Simulation summary

CaMgF4 in C2/c by HSE06 -> high-frequency dielectric constant ε∞ 2.02, refractive index (RI) 1.42, birefringence 0.015, normal-incidence reflectance below the band gap 0.030, electronic polarisability 4.46 Å³ per formula unit
LaY₃N₄ in P2/c, No. 13 by HSE06 -> high-frequency dielectric constant ε∞ 8.33, refractive index (RI) 2.89, birefringence 0.013, normal-incidence reflectance below the band gap 0.236, electronic polarisability 21.2 Å³ per formula unit
dicesium trisulfide (Cs₂S₃) in Cmc2₁, No. 36 by r2SCAN and r2SCAN+rVV10 -> high-frequency dielectric constant ε∞ 3.70, ionic permittivity 3.17, refractive index (RI) 1.92, birefringence 0.213, normal-incidence reflectance below the band gap 0.100, electronic polarisability 18.9 Å³ per formula unit
TiSn₂O₄ in P4₂/mbc, No. 135 by r²SCAN -> high-frequency dielectric constant ε∞ 6.49, ionic permittivity 94.5, refractive index (RI) 2.55, birefringence 0.052, normal-incidence reflectance below the band gap 0.190, electronic polarisability 16.6 Å³ per formula unit